Simulation summary

## low-density non-crystalline InGaZnO4 (mass density 5.53 g/cm³), O atom (bonded to 4 In; to 3 In and 1 Ga without the defect; 2.97 Å from the defect) at interstitial H (charge -1; as H on metal; nearest metals In at 1.7 Å, Zn at 2.7 Å, In at 2.7 Å, Zn at 3.9 Å and Ga at 3.9 Å)
r2SCAN results
remark: such values missed their lab check; a learned potential made the glass; usually not the lowest form at this charge; includes a lasting rearrangement of the glass
quadrupole coupling C_Q of ¹⁷O: -3.41 MHz
field-gradient asymmetry η: 0.06